crystal & symmetry & case & method & remark & nearest-neighbor V–Ge distance (4 Ge atoms) [Å] & V–Ge bond-stretching force constant (4 nearest Ge neighbours) [eV/Å²] \\
\hline
diamond-cubic Ge & Fd-3m & V on Ge's site, charge -1, 2 unpaired electrons & hybrid DFT (HSE06) & from a small supercell, whose images affect the defect strongly & 2.47 & 8.0 \\